Computed values

LAK on r2SCAN geometries gives BAs (F-43m) with Si on 3.12% of the As sites (1.1×10²¹ cm⁻³) (periodic array of neutral dopants, at the undoped r2SCAN lattice, no spin-orbit coupling) (remark: the same calculation in HSE06 missed its lab check) a calculated change in the band gap on doping (between the host-like band edges) of -0.052 eV. r²SCAN gives α-Ga2O3 (R-3c) with H on 4.17% of the O sites (2.6×10²¹ cm⁻³) (periodic array of neutral dopants, at the undoped r2SCAN lattice, no spin-orbit coupling) (remark: not checked against measurements; its carriers are neither clearly free nor bound) a calculated change in the band gap on doping (between the host-like band edges) of 0.401 eV. TASK on r2SCAN geometries gives Lu-doped InGaZnO4 (R3m, 11.1% of Zn sites substituted, 1.4×10²¹ cm⁻³) (crystal with Ga and Zn in separate layers, periodic array of neutral dopants, at the undoped r2SCAN lattice, no spin-orbit coupling) (remark: the same calculation in HSE06 missed its lab check) a calculated change in the band gap on doping (between the host-like band edges) of 0.140 eV. r2SCAN on r2SCAN+rVV10 geometries predicts that I-doped 2H-MoSe2 (P63/mmc) with 2.08% of Se sites substituted (6.7×10²⁰ cm⁻³) (bulk layered crystal, periodic array of neutral dopants, at the undoped r2SCAN+rVV10 lattice, no spin-orbit coupling) (remark: the same calculation in HSE06 missed its lab check) has a calculated change in the band gap on doping (between the host-like band edges) of -0.061 eV.